Calculated properties

crystal & system & method & remark & result \\
\hline
dissociation of adsorbed NH2 into NH* and H* on Al-terminated Al3Ta(110) & - & RPBE//rev-vdW-DF2 & - & activation barrier from the adsorbed reactant 1.54 eV \\
acetic acid adsorbed on amorphous InGaZnO4 with 6.9 OH per nm² & coverage 0.86 per nm², intact & ωB97M-V//r²SCAN+rVV10 & not checked against measurements; one small patch, and a learned potential made the glass; the surface is metastable, as it has a lower form & adsorption energy (negative if bound) -1.30 eV \\